Task: estimate the r²SCAN+rVV10 result for the reaction Ru(tmm)(CO)3 → Ru(tmm)(CO)2* + CO* (Ru(tmm)(CO)3 = tricarbonyl(trimethylenemethane)ruthenium) at a full inhibitor layer of trimethoxy(propyl)silane (bound by Si(nPr)(OMe)3 → SiC6H15O3* + ½ H2; 1.9 per nm²), less one molecule per cell, on clean Ru(0001) (1.57 nm² cell) (remark: other bonds change too).
Answer: shorter reacting Ru–C bond distance at the saddle point 1.95 Å, longer of the two reacting Ru-C distances at the TS 2.12 Å and reacting Ru-Ru distance at the TS 2.69 Å

Q: What does HISS + one-dimensional multiphonon theory with HSE06 coupling give for a vacancy of In next to a vacancy of O in InGaZnO4 (space group P2/m) (with its cations ordered, on the In site with 6 O neighbours at a mean 2.19 Å and the O site with 3 In + 1 Zn neighbours at a mean 2.12 Å, net spin 2 μB at charge +1 and 1 μB at charge 0) (remark: one charge is never the lowest (negative U); such values missed their lab check badly, and real capture can be far faster)?
A: The direct MPE hole capture cross section at 300 K (initial charge 0) is 8.6e-16 cm².

Q: What does PBEsol on HSE06 geometries give for C on O's site next to interstitial Cu in α-quartz SiO2 (space group P3221) (charge 0, spin 1/2, about C1 symmetry, nucleus: O with 2 Si at 1.60 to 1.65 Å, 2.79 Å from the atom with the most spin)?
A: The isotropic hyperfine interaction with the oxygen-17 nucleus is -8.00 MHz, the b(¹⁷O) in A∥ = a + 2b is -2.23 MHz, the nuclear quadrupole coupling constant of ¹⁷O is -5.03 MHz and the net unpaired spin inside the atomic Voronoi polyhedron is 0.013 electrons.

Task: estimate the rev-vdW-DF2//r²SCAN+rVV10 result for SiMe3(NMe2) adsorbed on bare monoclinic HfO2(-111) (coverage 0.76 per nm², intact) (remark: not checked against measurements).
Answer: ΔE_ads (negative means binding) -1.16 eV

Q: What does rev-vdW-DF2 give for the dissociation of Mo(acac)2* into Mo(CH3C(O)CHC(CH2)O)(acac)* and H* on the Mo(321) surface (acac: acetylacetonate)?
A: The d(C–H) at the transition state for the bond being cleaved is 1.41 Å, the absolute value of the transition-state imaginary frequency, frozen slab is 842 cm-1, the net charge on the adsorbate at the saddle point (Bader partitioning) is -2.01 e and the ZPE correction to the forward barrier is -0.09 eV.